formula, system, functional, remark, QCC C_Q for Zn-67 [MHz], ηQ
reduced-density amorphous InGaZnO4 (ρ = 4.75 g cm⁻³), "Zn atom (bonded to 4 O; 3.75 Å from the defect) at interstitial H (charge -1; as H on metal; nearest metals Ga at 1.7 Å, Zn at 1.7 Å, Zn at 3.4 Å, In at 3.6 Å and Zn at 3.6 Å)", r²SCAN, such values missed their lab check; a learned potential made the glass; usually not the lowest form at this charge, -27.2, 0.66